Computed values

formula; system; theory; result
gaseous PtCl4; name: platinum tetrachloride; ωB97X-D3(BJ); "Pt-Cl distance (center to ligand) 2.216 Å; smallest Cl-Pt-Cl angle 90 degrees; largest Cl-Pt-Cl angle 180 degrees"
gaseous PtCl⁻; singlet, anion of: platinum monochloride; ωB97X-D3(BJ); Pt-Cl distance 2.215 Å
gaseous PtCl(CO)2; name: dicarbonylchloroplatinum; ωB97X-D3(BJ); "Pt-Cl distance 2.270 Å; shortest Pt-C distance (center to ligand) 1.902 Å; longest Pt-C distance (center to ligand) 1.944 Å; C-Pt-C angle 98 degrees; smallest C-Pt-Cl angle 107 degrees; largest C-Pt-Cl angle 155 degrees"
Pt(CH3)2(CO)2 + AlCl3 → Pt(CH3)Cl(CO)2 + Al(CH3)Cl2 (gas-phase ligand exchange); -; ωB97X-D3(BJ); "Pt-Cl distance (new bond in the first product) 2.30 Å; Pt-Cl Mayer bond order (new bond in the first product) 0.77; Hirshfeld charge on the Pt in the first product 0.30 e; Al-C distance (new bond in the second product) 1.93 Å; Al-C Mayer bond order (new bond in the second product) 1.13; Hirshfeld charge on the Al in the second product 0.56 e"
gaseous PtCl; name: platinum monochloride; ωB97X-D3(BJ); Pt-Cl distance 2.212 Å
the gas-phase ligand exchange PtCl2(CO)2 + BH3 → PtHCl(CO)2 + BH2Cl; -; ωB97X-D3(BJ); "Pt-Cl distance (reacting bond in the first reactant) 2.28 Å; Pt-Cl Mayer bond order (reacting bond in the first reactant) 0.81; Hirshfeld charge on the Pt in the first reactant 0.33 e; B-H distance (reacting bond in the second reactant) 1.20 Å; B-H Mayer bond order (reacting bond in the second reactant) 0.98; Hirshfeld charge on the B in the second reactant 0.18 e"
PtCl2(CO)2 + SiH2Cl2 → PtHCl(CO)2 + SiHCl3 (gas-phase ligand exchange); -; ωB97X-D3(BJ); "Pt-Cl distance (reacting bond in the first reactant) 2.28 Å; Pt-Cl Mayer bond order (reacting bond in the first reactant) 0.81; Hirshfeld charge on the Pt in the first reactant 0.33 e; Si-H distance (reacting bond in the second reactant) 1.47 Å; Si-H Mayer bond order (reacting bond in the second reactant) 0.94; Hirshfeld charge on the Si in the second reactant 0.35 e"
pre-reaction adduct in the vapor-phase ligand substitution PtCl2(CO)2 + SiH3N(CH3)2 → Pt(N(CH3)2)Cl(CO)2 + SiH3Cl; singlet state; ωB97X-D3(BJ); "Pt-Cl distance (bond that the reaction breaks) 2.29 Å; Pt-Cl Mayer bond order (bond that the reaction breaks) 0.80; Si-N distance (bond that the reaction breaks) 1.72 Å; Si-N Mayer bond order (bond that the reaction breaks) 1.06; Pt-N distance (bond that the reaction forms) 3.04 Å; Pt-N Mayer bond order (bond that the reaction forms) 0.00"
Pt(CH2CHCH2)2 + AlCl3 → Pt(CH2CHCH2)Cl + Al(CH2CHCH2)Cl2 (gas-phase ligand exchange); -; ωB97X-D3(BJ); "Pt-Cl distance (new bond in the first product) 2.24 Å; Pt-Cl Mayer bond order (new bond in the first product) 0.94; Hirshfeld charge on the Pt in the first product 0.25 e; Al-C distance (new bond in the second product) 1.94 Å; Al-C Mayer bond order (new bond in the second product) 1.52; Hirshfeld charge on the Al in the second product 0.48 e"
the product complex of the gas-phase ligand exchange PtCl2(CO)2 + AlI3 → PtClI(CO)2 + AlClI2; singlet; ωB97X-D3(BJ); "Pt-Cl distance (bond that the reaction breaks) 5.30 Å; Pt-Cl Mayer bond order (bond that the reaction breaks) 0.00; Al-I distance (bond that the reaction breaks) 5.58 Å; Al-I Mayer bond order (bond that the reaction breaks) 0.00; Pt-I distance (bond that the reaction forms) 2.56 Å; Pt-I Mayer bond order (bond that the reaction forms) 0.86"
the gas-phase protolysis PtCl2(CO)2 + HN(CH3)2 → Pt(N(CH3)2)Cl(CO)2 + HCl; -; ωB97X-D3(BJ); "Pt-Cl distance (reacting bond in the first reactant) 2.28 Å; Pt-Cl Mayer bond order (reacting bond in the first reactant) 0.81; Hirshfeld charge on the Pt in the first reactant 0.33 e; H-N distance (reacting bond in the second reactant) 1.01 Å; H-N Mayer bond order (reacting bond in the second reactant) 0.98"
post-reaction complex of the abstraction PtCl2(CO)2 + H → PtCl(CO)2 + HCl in the gas phase; doublet state; ωB97X-D3(BJ); "Pt-Cl distance (bond that the reaction breaks) 3.35 Å; Pt-Cl Mayer bond order (bond that the reaction breaks) 0.11; H-Cl distance (bond that the reaction forms) 1.29 Å; H-Cl Mayer bond order (bond that the reaction forms) 0.92"
the transition state of the gas-phase protolysis PtCl2(CO)2 + HCOOH → Pt(HCOO)Cl(CO)2 + HCl; singlet path; ωB97X-D3(BJ); "Pt-Cl distance (breaking bond) 2.70 Å; Pt-Cl Mayer bond order (breaking bond) 0.35; H-O distance (breaking bond) 1.05 Å; H-O Mayer bond order (breaking bond) 0.73; Pt-O distance (forming bond) 2.13 Å; Pt-O Mayer bond order (forming bond) 0.34"
intermediate complex in the gas-phase conversion of PtCl2(CO)2 and Si2H6 into Pt(SiH3)Cl(CO)2 and SiH3Cl; S = 0, has the new Pt–Si bond and the Pt–Cl bond to be cleaved, lacks the other reacting bonds; ωB97X-D3(BJ); "Pt-Cl distance (bond that the reaction breaks) 2.44 Å; Pt-Cl Mayer bond order (bond that the reaction breaks) 0.62; Si-Si distance (bond that the reaction breaks) 3.39 Å; Si-Si Mayer bond order (bond that the reaction breaks) 0.05; Pt-Si distance (bond that the reaction forms) 2.37 Å; Pt-Si Mayer bond order (bond that the reaction forms) 0.78"
pre-abstraction complex for PtCl2(CO)2 + SiCl3 → PtCl(CO)2 + SiCl4 (gas phase); doublet state; ωB97X-D3(BJ); "Pt-Cl distance (bond that the reaction breaks) 2.45 Å; Pt-Cl Mayer bond order (bond that the reaction breaks) 0.67; Si-Cl distance (bond that the reaction forms) 3.06 Å; Si-Cl Mayer bond order (bond that the reaction forms) 0.13"
the transition state of the gas-phase protolysis PtCl2(CO)2 + CH3CH(CH3)OH → Pt(CH3CH(CH3)O)Cl(CO)2 + HCl; singlet path, step 1 of 2; ωB97X-D3(BJ); "Pt-Cl distance (bond that the reaction breaks) 2.71 Å; Pt-Cl Mayer bond order (bond that the reaction breaks) 0.42; H-O distance (bond that the reaction breaks) 0.99 Å; H-O Mayer bond order (bond that the reaction breaks) 0.84; Pt-O distance (bond that the reaction forms) 2.29 Å; Pt-O Mayer bond order (bond that the reaction forms) 0.28"